With rev-vdW-DF2, we obtain for SiCl3OCH3 adsorbed on Si-terminated TaSi2(10-12) an adsorbate C–H bond length of 1.10 Å, an adsorbate C–O bond length of 1.44 Å, an adsorbate O–Si bond length of 1.63 Å and a longest Si–Cl bond in the adsorbed species of 2.05 Å.

Calculations on SiCl₃CH₃ on Ni/Si-terminated NiSi(111) with rev-vdW-DF2 yield an adsorbate C–H bond length of 1.10 Å, an adsorbate C–Si bond length of 1.84 Å and a longest Si–Cl bond in the adsorbed species of 2.07 Å.

Calculations on SiCl3CH3 adsorbed on Si-terminated CoSi2(111) with rev-vdW-DF2 yield an adsorbate C–H bond length of 1.10 Å, an adsorbate C–Si bond length of 1.85 Å and a longest Si–Cl bond in the adsorbed species of 2.06 Å.

Calculations on SiF₃CH₃ on tetragonal MoSi₂(112) with Si termination with rev-vdW-DF2 yield an adsorbate C–H bond length of 1.10 Å, an adsorbate C–Si bond length of 1.83 Å and a longest Si–F bond in the adsorbed species of 1.60 Å.

Calculations on CH₃F/PtSi(011), Si-terminated, axes b < a < c with rev-vdW-DF2 yield an adsorbate C–H bond length of 1.10 Å and an adsorbate C–F bond length of 1.41 Å.

With rev-vdW-DF2, we obtain for CH4 adsorbed on Ru(0001) precovered with 5.9 I per nm² (1.02 nm² cell) an adsorbate C–H bond length of 1.10 Å.

Calculations on CH₄ on CH-precovered Rh(111) (4.0 CH/nm²) (surface cell area 1.01 nm²) with rev-vdW-DF2 yield an adsorbate C–H bond length of 1.10 Å.